Simulation summary

According to DFT (r2SCAN), the H_i⁰ defect in La2H5 (I4_1/amd) (supercell of 28 atoms) has a largest displacement magnitude among host-lattice atoms of 0.093 Å.

According to DFT (r2SCAN), the H_i⁰ defect in TiCo2Al2 (I4/mmm) (supercell of 25 atoms) has a largest displacement magnitude among host-lattice atoms of 0.065 Å.

At the DFT (r2SCAN) level, the N_i⁰ defect in Ni3Sb (Pm-3n) (supercell of 32 atoms) shows a largest displacement magnitude among host-lattice atoms of 0.404 Å.

At the r²SCAN+rVV10 level, a neutral Ta vacancy (next to 6 Se) in TaWSe2Te2 (P3m1) (36-atom cell) shows a largest displacement magnitude among host-lattice atoms of 2.018 Å.

At the r²SCAN+D3(BJ) level, a neutral F interstitial in VB2F8 (C2/m) (33-atom cell) shows a largest displacement magnitude among host-lattice atoms of 1.130 Å.

According to r²SCAN+D3(BJ), the Cu_i⁰ defect in HgBr2 (P-3m1) (supercell of 27 atoms) has a largest displacement magnitude among host-lattice atoms of 1.100 Å.

At the DFT (r2SCAN) level, the In_i⁰ defect in In3GaPSb3 (P1) (supercell of 32 atoms) shows a largest displacement magnitude among host-lattice atoms of 0.357 Å.

According to DFT (PBEsol), a neutral S interstitial in RbAlS2 (C2) (32-atom cell) has a largest displacement magnitude among host-lattice atoms of 2.463 Å.